Computed values

We ran r²SCAN on HSE06 geometries on a Rh_Si center in zinc-blende SiC (3C polytype, charge 0, spin 1/2, about C3v symmetry, nucleus: Si with 4 C at 1.86 to 1.89 Å, 3.1 Å from the atom with the most spin, mean of 3 alike) and found that its Voronoi spin population of the atom is 0.009 electrons. When the (H_i–V_P) defect complex in zinc-blende GaP in F-43m, no. 216 (charge -1, spin 1/2, about Cs symmetry, nucleus: Ga with 1 H at 2.29 Å and 3 P at 2.39 to 2.40 Å, with the most spin) is calculated with r²SCAN on HSE06 geometries, the Voronoi spin population of the atom is 0.343 electrons. When Au on Si's site next to interstitial Na in diamond cubic Si in Fd-3m (charge +1, spin 1/2, about Cs symmetry, nucleus: Si with 3 Si at 2.33 to 2.36 Å and 1 Au at 2.42 Å, with the most spin, mean of 2 alike) is calculated with PBEsol on HSE06 geometries (remark: the ground state is unsure), the Voronoi spin population of the atom is 0.130 electrons. When a Tc_Ge center in rutile GeO2 (charge +2, spin 1/2, about D2h symmetry, nucleus: Tc with 6 O at 1.88 Å, part of the defect and with the most spin) is calculated with DD-PBE0 on HSE06 geometries, the Voronoi spin population of the atom is 0.846 electrons. When a Hg_Si center in alpha-quartz SiO2 in P3221, no. 154 (charge +1, spin 3/2, about C1 symmetry, nucleus: Hg with 2 O at 1.93 to 1.98 Å, part of the defect, 2.49 Å from the atom with the most spin) is calculated with r²SCAN on HSE06 geometries (remark: a lower, rearranged state exists; the ground state is unsure), the Voronoi spin population of the atom is 0.113 electrons. We ran PBEsol on HSE06 geometries on the (W_Hf–La_Zr) defect complex in HfZrO4 in Pc, no. 7 (polar orthorhombic phase, Hf and Zr in alternate (001) planes, charge -1, spin 1, about C1 symmetry, nucleus: W with 7 O at 1.93 to 2.26 Å, part of the defect and with the most spin) and found that its Voronoi spin population of the atom is 1.351 electrons. When the (Si_Hf–Mg_Hf) defect complex in ferroelectric orthorhombic HfO2 (charge -3, spin 1/2, about C1 symmetry, nucleus: Si with 3 O at 1.67 to 1.70 Å, part of the defect and with the most spin) is calculated with HSE06 (remark: the electron may be partly the host's own), the Voronoi spin population of the atom is 0.608 electrons, the s-projected spin magnetization within the atom's PAW sphere is 0.171 electrons, the integrated p spin density inside the atomic PAW sphere is 0.173 electrons and the d-orbital spin population in the atom's PAW sphere is 0.010 electrons. When a La_Hf center in HfSiO4 in I41/amd, no. 141 (charge 0, spin 1/2, about C1 symmetry, nucleus: Hf with 8 O at 2.03 to 2.30 Å, 2.09 Å from the atom with the most spin) is calculated with HSE06 (remark: the defect's images may have set the spin's place), the Voronoi spin population of the atom is -0.013 electrons, the integrated p spin density inside the atomic PAW sphere is -0.001 electrons and the d-orbital spin population in the atom's PAW sphere is -0.012 electrons. We ran PBEsol on HSE06 geometries on the (F_i–Be_Ga) defect complex in hexagonal GaN (charge -1, spin 1/2, about Cs symmetry, nucleus: F with 1 Be at 1.54 Å, part of the defect, 2.05 Å from the atom with the most spin) and found that its Voronoi spin population of the atom is 0.124 electrons. When a Co_i center in sapphire (Al2O3) (charge +1, spin 1, about S6 symmetry, nucleus: Co with 6 O at 2.05 Å and 2 Al at 2.18 Å, part of the defect and with the most spin) is calculated with DD-PBE0 on HSE06 geometries, the Voronoi spin population of the atom is 1.855 electrons. We ran r²SCAN on HSE06 geometries on Bi on Ge's site next to a vacancy of Ge in diamond-cubic Ge in Fd-3m (at the measured lattice, charge 0, spin 1/2, about Cs symmetry, nucleus: Bi with 3 Ge at 2.76 to 2.77 Å, part of the defect, 3.28 Å from the atom with the most spin) (remark: probably depends on the cell's size; sensitive to the k-mesh) and found that its Voronoi spin population of the atom is -0.005 electrons. We ran r²SCAN on HSE06 geometries on B on Al's site next to C on N's site in wurtzite AlN in P63mc (charge 0, spin 1/2, about C1 symmetry, nucleus: C with 1 B at 1.65 Å and 3 Al at 2.00 to 2.10 Å, part of the defect and with the most spin) and found that its Voronoi spin population of the atom is 0.612 electrons. When Cr on La's site in hexagonal La2O3 in P-3m1 (charge +1, spin 1, about C3v symmetry, nucleus: Cr with 4 O at 1.77 to 1.82 Å, part of the defect and with the most spin) is calculated with DD-PBE0 on HSE06 geometries, the Voronoi spin population of the atom is 1.882 electrons. When the (Sc_Zr–N_O) defect complex in m-ZrO2 (charge +1, spin 1/2, on the O site with 3 Zr at a mean 2.09 Å, about C1 symmetry, nucleus: Sc with 6 O at 2.06 to 2.27 Å and 1 N at 2.13 Å, part of the defect, 2.13 Å from the atom with the most spin) is calculated with DD-PBE0 on HSE06 geometries, the Voronoi spin population of the atom is -0.004 electrons. When Si on N's site next to Si on N's site in beta-Si3N4 in P63/m (charge -1, spin 1/2, on the N site with 3 Si at a mean 1.73 Å and the N site with 3 Si at a mean 1.73 Å, about C1 symmetry, nucleus: Si with 3 N at 1.75 to 1.81 Å and 1 Si at 2.17 Å, with the most spin) is calculated with r²SCAN on HSE06 geometries (remark: this charge is never the stable one), the Voronoi spin population of the atom is 0.242 electrons. We ran PBEsol on HSE06 geometries on a S_Si center in zinc-blende SiGe (an ordered alloy, charge +1, spin 1/2, about Td symmetry, nucleus: Si with 4 Ge at 2.40 to 2.41 Å, 5.97 Å from the atom with the most spin, mean of 12 alike) and found that its Voronoi spin population of the atom is 0.008 electrons. We ran DD-PBE0 on HSE06 geometries on Cr on Mg's site in MgO in Fm-3m (charge +1, spin 3/2, about Oh symmetry, nucleus: Cr with 6 O at 2.02 Å, part of the defect and with the most spin) and found that its Voronoi spin population of the atom is 2.861 electrons. We ran PBEsol on HSE06 geometries on Ge on Y's site next to Hf on Y's site in cubic Y2O3 in Ia-3 (charge -1, spin 1/2, on the Y site with 6 O at a mean 2.28 Å and the Y site with 6 O at a mean 2.28 Å, about C1 symmetry, nucleus: Y with 6 O at 2.20 to 2.35 Å, 3.42 Å from the atom with the most spin) and found that its Voronoi spin population of the atom is 0.059 electrons.